{"formula": "LiPrO2", "sg": "P2_1/c, #14", "case": "(11-1) facet, against: Si", "xc": "r2SCAN+rVV10", "remark": "about 0.4 eV more on a face of like energy; 4f levels left out", "semilocal IP [eV]": 4.28, "electron affinity (semilocal DFT) [eV]": 0.34}